Computed values

B₂NP (space group Pmn2₁, #31) by sX-LDA (remark: doubtful) → mean electron mass 0.63 electron masses
palmierite-type Sr₃V₂O₈, +2% biaxial strain in the (10-10) plane by r²SCAN (remark: doubtful) → mean electron mass 2.20 electron masses
BaAl₂S₄ (space group I422, #97) by r²SCAN → mean electron mass 0.64 electron masses
LaLu₂TaO₇ (space group Cmcm, #63) by GGA-PBEsol (remark: doubtful) → mean electron mass 1.10 electron masses
Cs₂SnCl₅Br (space group I4mm, #107), on the lattice of Cs2GeCl5Br by r²SCAN → mean electron mass 0.52 electron masses
NaLiRaSnTe₄ (space group I4̄, #82) by TASK → mean electron mass 0.47 electron masses
beta-acetonitrile (C₂H₃N) (space group Cmc2₁, #36), at 4 GPa by GLLB-SC → mean electron mass 1.10 electron masses
CsInAs (space group C2/m) by TM → mean electron mass 0.34 electron masses
NbVO5 (space group Cc) by r²SCAN (remark: doubtful) → mean electron mass 1.98 electron masses
hexagonal La2O3 (space group P-3m1), +2% uniaxial strain along [11-20], other dimensions held by GGA-PBEsol → mean electron mass 1.26 electron masses
LaY₂Sc₃O₉ (space group Cm, #8), on the lattice of LaY2Lu3O9 by mBJ → mean electron mass 1.99 electron masses
La2WO6 (space group Pmn21) by GGA-PBEsol → mean electron mass 1.41 electron masses